crystal & symmetry & method & calculated VBM–CBM gap [eV] \\
\hline
YIn3Cu4O8 & R-3m & HSE06 & 2.15 \\